First-principles data

Crystal & Space group & Case & Method & Remark & Result \\
\hline
Sc4Pt2PdAg & R-3m & Zr substituting for Sc (8-fold site), 1 in 16 & r²SCAN & - & a 4.693 angstrom; unit-cell edge length c 22.96 angstrom; mean dopant-site bond length (CN = 8) 2.851 angstrom; relative change in volume per atom 0.480 % \\
VP$_{2}$S$_{6}$ & R3, rhombohedral & - & rVV10 & - & largest single-site spin moment (m$_{max}$) 1.167 Bohr magnetons \\
ScAu$_{5}$ & P-62m, hexagonal & (10-10)-oriented surface, 8.6 Å film & r²SCAN & - & density of states within about 0.2 eV of the Fermi energy 0.335 states/eV per atom \\
CaRhGa$_{3}$ & I4mm, tetragonal & Si incorporated on the Ga sublattice (8-fold site), 1 in 15 & HSE06 & - & density of states within about 0.4 eV of the Fermi energy 0.395 states/eV per atom \\
RbCaVI$_{4}$Cl$_{2}$ & C2, monoclinic & - & r²SCAN & - & formation energy -1.68 eV/atom \\
Ti$_{2}$NbB$_{4}$ & Immm, orthorhombic & neutral Nb monovacancy, 35-atom cell & r2SCAN+rVV10 & - & density of states within about 0.4 eV of the Fermi energy 0.367 states/eV per atom \\
BaIr$_{2}$BP & I4mm, tetragonal & Al incorporated on the B sublattice, 1 in 5 & PET-OMAD-S (machine-learned potential) & - & substitution energy E$_{sub}$ -0.27 eV \\
NbPd$_{4}$ & I4/m, tetragonal & (100)-oriented surface, 9.4 Å film & HSE06 & - & calculated energy gap 0.00 eV \\
PtCu5Ni & P1 & - & r²SCAN & - & formation energy -0.06 eV/atom \\
Fe$_{2}$Al & I4/mmm, tetragonal & (100)-oriented surface, 5.7 Å film & r²SCAN & - & magnetic moment 1.75 μ_B/atom \\
ordered Hf$_{0.5}$Zr$_{0.5}$VS$_{4}$ & C2/m, monoclinic & isolated sheet, 1 layer & r²SCAN & - & E$_{vac}$ − E$_{F}$ 6.24 eV \\
Pd$_{4}$Ag$_{5}$ & C2/m, monoclinic & Cu incorporated on the Pd sublattice (next to 8 Ag and 4 Pd), 1 in 16 & PBEsol & - & density of states within about 0.4 eV of the Fermi energy 0.452 states/eV per atom \\
NiIn6 & P4/mmm & Cd substituting for In (site 3 of 3), 1 in 24 & PET-OMAD-S (machine-learned potential) & doubtful: the cells may differ in a second way, such as a distortion that only some of them made, so their differences needn't come from the stated change & substitution energy E$_{sub}$ 0.04 eV \\
ordered Cd$_{0.2}$Zn$_{0.8}$Se$_{0.8}$Te$_{0.2}$ & Imm2, orthorhombic & - & PET-MAD-S 1.6 (machine-learned potential) & - & volume 25.0 A^3/atom \\
Mn3FeBC3 & Pm & - & MACE-MPA-0 (machine-learned potential) & - & θ$_{D}$^el 617.3 K \\
Ga$_{2}$AlPSb$_{2}$ & I-4m2, tetragonal & neutral Ga-on-Sb antisite, 30-atom cell & vdW-DF2 & doubtful & total magnetic moment per cell 0.104 Bohr magnetons; largest single-site spin moment (m$_{max}$) 0.012 Bohr magnetons \\
wolframite-type scandium tantalate & - & - & GW (G0W0@r2SCAN) & - & calculated maximum gap around the Fermi energy 6.032 eV; calculated energy gap between occupied and unoccupied states 6.032 eV \\
ordered LaSe$_{0.5}$S$_{0.5}$Te$_{2}$ & Amm2, orthorhombic & isolated sheet, 2 layers & MS0 & doubtful: the differences between the cells may be largely numerical noise or rounding & E$_{vac}$ − E$_{F}$ 4.93 eV \\
Cs$_{2}$CrF$_{6}$ & Fm-3m, cubic & (110)-oriented surface, 12.6 Å film & HLE16 & - & magnetic moment 0.22 μ_B/atom \\
WMo4S10 & Cm & sheet, 1 layer & rVV10 & - & cleaving energy 0.46 J/m^2 \\
OsOF$_{3}$ & Cmcm, orthorhombic & isolated sheet, 2 layers & r2SCAN+D3(BJ)-ATM & - & cleaving energy 0.43 J/m^2 \\
YCo$_{2}$AlC & Cmcm, orthorhombic & (100)-oriented surface, 7.6 Å film & PBEsol & - & density of states within about 0.2 eV of the Fermi energy 0.785 states/eV per atom \\
LaAuGa$_{2}$ & R-3m, rhombohedral & Ge incorporated on the Ga sublattice, 1 in 16 & HSE06 & - & substitution energy E$_{sub}$ 0.00 eV \\
Ca$_{4}$GeS$_{5}$ & I4, tetragonal & (100)-oriented surface, 13.3 Å film & HSE06 & - & VBM depth below vacuum 4.75 eV \\
Ti4CuGa5 & P4/m & - & r2SCAN+D3(BJ)-ATM & - & formation energy -0.47 eV/atom \\
MgHfPt$_{2}$As$_{2}$ & I-42d, tetragonal & - & optB88-vdW & doubtful: it includes the strain energy of another functional's geometry & formation energy -0.76 eV/atom \\
ZrSnPtS6 & P3m1 & Ta substituting for Zr, 1 in 4 & HSE06+D3(BJ) & doubtful & total magnetic moment per cell 0.500 Bohr magnetons; largest single-site spin moment (m$_{max}$) 0.159 Bohr magnetons \\
NaBGeO$_{4}$ & I-4, tetragonal & (100)-oriented surface, 7.2 Å film & LAK & - & VBM depth below vacuum 5.26 eV \\
RuIr3 & P4/mmm & (110) surface, 9.5 Å film & LDA & doubtful: it includes the strain energy of another functional's geometry & surface energy σ 3.54 J/m^2 \\
YAgS$_{2}$ & - & (001) thin film, about 12 Å thick (on the ordered crystal's own axes) & PBEsol & - & electron affinity 3.67 eV \\
Mg$_{2}$LaAg & F-43m, cubic & Al incorporated on the Mg sublattice (next to 4 Ag and 4 Mg), 1 in 16 & HSE06 & - & density of states within about 0.4 eV of the Fermi energy 0.427 states/eV per atom \\
Cs$_{2}$PtBi$_{2}$ & Cmcm, orthorhombic & - & vdW-DF-C09 & - & calculated energy gap 0.40 eV \\